Calculated properties

crystal, case, method, H 1s component of the MO emptied upon vertical ionization [%], Y 4d component of the MO emptied upon vertical ionization [%], Y 5s component of the MO emptied upon vertical ionization [%], Cl 3p component of the MO emptied upon vertical ionization [%], fraction of the vertically ionized orbital outside the occupied free-atom shells [%], r.m.s. radius of the orbital that loses an electron on vertical ionisation [Å]
gaseous YHCl2, name: dichlorohydridoyttrium, ωB97M-V//ωB97X-D3(BJ), 67, 10, 9, 8, 5, 1.5